Calculated properties

formula  space group  system  method  remark  result
samarium gallium oxide (Sm3GaO6)  No. 36  absolute temperature 300 K  DFT (r2SCAN)  -  50% thermal conductivity accumulation frequency 51 cm-1; 90% thermal conductivity accumulation frequency 136 cm-1
calcium zinc fluoride (CaZn2F6)  No. 162  electrons  HSE06 with spin–orbit coupling  -  absolute Seebeck coefficient S(T = 900 K) at doping level N = 1e+18 cm⁻³ -557 uV/K; absolute Seebeck coefficient S(T = 900 K) at doping level N = 1e+19 cm⁻³ -360 uV/K; absolute Seebeck coefficient S(T = 900 K) at doping level N = 1e+20 cm⁻³ -174 uV/K
Er2Co(SO4)2(TeO3)2  No. 2  -  r²SCAN+U and HSE06  -  highest polar LO phonon frequency 1227 cm-1
B2 IrGa  -  holes  r²SCAN with spin–orbit coupling  The undoped crystal's own electrons and holes change the coefficient by 10 μV/K or more up to 10²¹ per cm³ at 300 K, up to 10²¹ at 600 K and up to 10²¹ at 900 K, and the second set's often at heavier doping and lower temperature too. Those values, of which some even have their sign reversed, hang on the overlap, and on giving electrons and holes the same relaxation time  absolute Seebeck coefficient S(T = 600 K) at doping level N = 1e+18 cm⁻³ -3 uV/K; absolute Seebeck coefficient S(T = 600 K) at doping level N = 1e+19 cm⁻³ -3 uV/K; absolute Seebeck coefficient S(T = 600 K) at doping level N = 1e+20 cm⁻³ -3 uV/K; absolute Seebeck coefficient S(T = 600 K) at doping level N = 1e+21 cm⁻³ -2 uV/K